{"formula": "Al", "sg": "Fm-3m, cubic", "case": "Al-site Mn at the (111) ISF", "xc": "PBEsol on r2SCAN geometries", "remark": "not checked against measurements; the reference site may not be converged; this method finds another magnetic state", "segregation energy (on the site nearest the fault plane, negative if bound) [eV]": 0.067, "segregation energy (on the lowest site near the fault, negative if bound) [eV]": -0.038}